Calculated properties

cubic AuCo4Hf (F-43m); r²SCAN + spin-orbit coupling; spin magnetization: 0.90 T
rhombohedral CrMn4Se8 (R-3m); r²SCAN + spin-orbit coupling; spin magnetization: 0.75 T
cubic Ir3Cr (Pm-3m); r²SCAN + spin-orbit coupling; spin magnetization: 0.26 T
orthorhombic CuAg2F4 (Cmmm); r²SCAN + spin-orbit coupling; spin magnetization: 0.10 T
orthorhombic europium thioaluminate (EuAl2S4) (Cccm); r²SCAN + spin-orbit coupling; spin magnetization: 0.50 T
cubic CdCo3N (Pm-3m); r²SCAN + spin-orbit coupling; spin magnetization: 0.79 T
Heusler InFeCo2 (Fm-3m); r²SCAN + spin-orbit coupling; spin magnetization: 1.21 T
tetragonal AlMn5Ti2B2 (P4/mbm); r²SCAN + spin-orbit coupling; spin magnetization: 0.88 T